Computed values

Formula	Symmetry	Theory	Remark	Formation enthalpy [eV atom⁻¹]
trigonal Ni<sub>2</sub>Pt<sub>7</sub>	No. 162	r2SCAN	-	-0.09
orthorhombic AlB<sub>2</sub>PAs<sub>2</sub>	No. 44	PBEsol	-	-0.13
SrPtIn	P-62m	LDA	doubtful: it includes the strain energy of another functional's geometry	-0.77
orthorhombic SiTe	No. 36	rVV10	-	0.03